Calculated properties

According to r2SCAN+rVV10, an As atom (bonded to 3 C) of gaseous trimethylarsine (AsMe3) (molecule in vacuo) has a d(As–C) of 1.97 angstrom. According to B2GP-PLYP-D3(BJ)//ωB97X-D3(BJ), the gas-phase dissociative ionization e⁻ + InMe2(NHtBu) → InMe2 + NHtBu⁺ (rearranged) + 2 e⁻ (remark: not checked against measurements) has a thermochemical onset at 0 K of 7.96 eV. According to ωB97M-V//ωB97X-D3(BJ), gas-phase elimination of atomic iodine from SiClBr2I⁺ yielding SiClBr2⁺ (remark: not checked against measurements) has an energy change on dissociation at 0 K of 0.87 eV. At the HSE06-D3(BJ)//r2SCAN+rVV10 level, the reaction Ge2H6(g) + H* → GeH3* + GeH4(g) (exchange with a surface group; the molecule's Ge atom gives one of its own H atoms to the leaving group, and takes the surface's) at a surface Si atom on strained Si0.75Ge0.25(001)-(2×1):H, lattice-matched in plane to Si (strain −1.0%) (2.36 nm² surface cell) (remark: not checked against measurements; one random arrangement of the alloy; the saddle covers only part of the step) shows an energy barrier measured from the adsorbed state of 1.75 eV, a relative energy of the transition state (zero = separated reactants) of 1.19 eV, an activation energy of the reverse reaction starting from the adsorbed products of 1.69 eV and an overall barrier height, largest energy difference between any state and a later, higher one, counting desorption of 1.75 eV. At the r2SCAN+rVV10 level, AlMe2Cl adsorbed on hydroxylated bixbyite Y2O3(111), with 3.1 bridging OH per nm² (coverage 0.52 per nm², intact) shows a net Bader charge of the adsorbate of -0.01 e and an adsorption-induced vacuum level shift of 0.55 eV. According to HISS, one N atom replacing one O atom in amorphous In-Ga-Zn oxide (In:Ga:Zn atomic ratio 3:1:1) (3-fold O site, pre-defect bonds to In of 2.06/2.06/2.17 Å) (remark: a learned potential made the glass; not checked against measurements, and a related check on crystals missed; a single hole may be bound too weakly; one site in one model) has a (+/0) donor level below the conduction band of 1.15 eV, a (0/−) acceptor level below the conduction band of 0.73 eV, a (+/0) donor level above the valence band of 1.97 eV and a (0/−) acceptor level above the valence band of 2.39 eV. At the rev-vdW-DF2 level, D022 vanadium trialuminide shows a harmonic formation enthalpy at 298 K of -0.277 eV/atom. At the PBE0-D3(BJ)//ωB97X-D3(BJ) level, the gas-phase dissociative electron attachment e⁻ + TeCl(SMe) → Te(SMe)⁻ + Cl (remark: not checked against measurements) shows a thermochemical onset at 0 K of 0.77 eV. At the CCSD(T)//ωB97X-D3(BJ) level, gaseous GeH3(CF3) (name: (trifluoromethyl)germane) (remark: not checked against measurements; the ion is at best metastable) shows an EA_ad of -0.41 eV and an E(neutral) − E(anion) at the anion's equilibrium geometry of 1.50 eV. According to r2SCAN+rVV10, a Hf atom (in Cl3Hf; bonded to 3 Cl, and to 2 O of the surface) of the adsorbed product of the step O-H* + HfCl4 → O-HfCl3* + HCl on a-HfO2 (6.7 OH/nm²) (at a coverage of 0.84/nm²) (remark: one small patch, and a learned potential made the glass; the product may have lower forms) has a Hf-Cl bond length (min) of 2.35 angstrom, a d_max(Hf–Cl) of 2.47 angstrom, a shortest adsorbate–surface Hf–O distance of 1.86 angstrom, a largest Hf(adsorbate)–O(surface) bond distance of 2.12 angstrom and a height along the surface normal, measured from the adsorbate-free slab's topmost heavy atom of 0.4 angstrom. According to PBE0-D3(BJ), the gas-phase reaction Co(iPr-amd)2 → CoH(iPr-amd) + CH3CH(CH3)NC(CH3)NC(CH3)CH3 (iPr-amd: N,N'-diisopropylacetamidinate) (remark: not checked against measurements) has a ΔHr(T = 298 K) of 246.6 kJ mol⁻¹ and a reaction entropy ΔS at T = 298 K and p = 1 bar of 212 J/(mol K). According to PBEsol on HSE06 geometries, Vac_{C} in diamond (carbon) (net charge -1, spin state S = 3/2, defect symmetry ~Td) (remark: such values missed their lab check; not corrected for spin contamination; values under 150 MHz may be the supercell's) has an axial ZFS DSS from the spin-spin interaction alone of 0.00 MHz and an unsigned ZFS E value (electron spin dipolar term only) of 0.00 MHz.